Calculated properties

When GeO$_4$Ti (Cmmm) (-1.5% uniaxial strain along [001]) is calculated with DFT-PBEsol, the ΔE vs. the undeformed cell is 3.108 meV per atom and the uniaxial stress (tension positive) is -6.526 GPa.
We ran PET-OMat-S (machine-learned potential) on AsGe$_2$Hg$_2$N$_3$ (C2) (remark: without LO-TO splitting) and found that its highest-frequency Γ mode without LO–TO splitting is 732 1/cm.
When titanium trialuminide (TiAl$_3$) (I4/mmm) (on the lattice of CrAl3) is calculated with DFT (LDA), the DOS within ~0.4 eV of E$_F$ is 0.480 states/eV per atom.
When Rb3ClBr2 (P-3m1) is calculated with DFT-r2SCAN (remark: without LO-TO splitting), the highest-frequency Γ mode without LO–TO splitting is 136 1/cm.
When BaBrCaP (R3m) is calculated with DFT-PBEsol, the c$_{33}$ is 49.40 GPa, the c$_{44}$ is 17.94 GPa, the Poisson's ratio (Hill) is 0.271, the isotropic aggregate V$_P$ is 3.840 km s⁻¹, the speed of sound (shear waves, polycrystal) is 2.151 km s⁻¹ and the elastic Debye temperature θ$_D$ is 227.3 K.
When HgZn4STe4 (R3m) is calculated with DFT-r2SCAN, the a-axis lattice constant is 4.287 Å, the length of lattice vector c is 52.76 Å, the mass density is 5.960 g cm⁻³, the average distance from each atom to its closest neighbor is 2.577 Å, the shortest Te nearest-neighbour distance is 2.630 Å and the distance from Te to its farthest first-shell neighbor is 2.780 Å.
We ran DFT (LDA) on MgHg3SeTe2S (Pm) and found that its ΔH$_f$ is -0.4 eV per atom.
When CLu$_8$Si$_5$ (I-4) (on the lattice of Sc8Si5C) is calculated with DFT-r2SCAN (remark: without LO-TO splitting), the highest-frequency Γ mode without LO–TO splitting is 444 1/cm.
When NbMoN (P4/nmm) (-2% biaxial strain in the (001) plane) is calculated with DFT-r2SCAN, the DOS within ~0.2 eV of E$_F$ is 0.263 states/eV per atom, the ΔE vs. the undeformed cell is 21.67 meV per atom and the average in-plane stress (tensile positive) is -14.22 GPa.
We ran DFT (LDA) on STeTi (P-3m1) and found that its calculated E$_{gap}$ is 0.0 eV.
When Al$_2$C$_4$Mo$_3$Nb$_3$ (P3m1) is calculated with PET-MAD-S 1.6 (machine-learned potential) (remark: without LO-TO splitting), the highest-frequency Γ mode without LO–TO splitting is 595 1/cm.
When AlNbPt (F-43m) is calculated with DFT-r2SCAN, the conduction-band effective mass is 0.09 m_0.